## a shorted capacitor of tetragonal (P4mm) PbZr0.5Ti0.5O3 (001) between TiC(001) electrodes, 17 cation planes thick, ending in (Zr,Ti)O2, ordered alloy, rock-salt TiC strained to fit the film, abrupt single-domain model
r²SCAN+rVV10 results
remark: not checked against measurements
average out-of-plane polar off-centering of cations relative to anions in the bulk: 0.42 Å

## RuTi (Pm-3m), Au migration by the vacancy mechanism, on Ti's site, paired with a vacancy of Ti, rich limits set by the pure elements or spontaneous vacancies, ignoring other compounds
DFT (r2SCAN) results
remark: this method missed its lab check; may not be converged with the cell's size; an upper bound; diffusion in real samples may be far faster
activation energy for diffusion including vacancy formation in the ruthenium-rich limit: 4.97 eV
activation energy for diffusion including vacancy formation in the titanium-rich limit: 6.67 eV